{"formula": "Ni2Si (dinickel silicide)", "sg": "Pnma, no. 62", "case": "vacancy-assisted Cr migration, substitutional on the Ni site, paired with a Ni vacancy, b < a < c setting", "xc": "r²SCAN", "chromium Bader net charge in the minimum-energy state [e]": 0.82, "magnetic moment of Cr in the lowest-energy state [Bohr magnetons]": 2.84, "relaxation volume in the lowest-energy state [Å3]": -0.5, "minimum Cr-Si distance in the ground state [Å]": 2.47, "minimum Cr-Ni distance in the ground state [Å]": 2.56}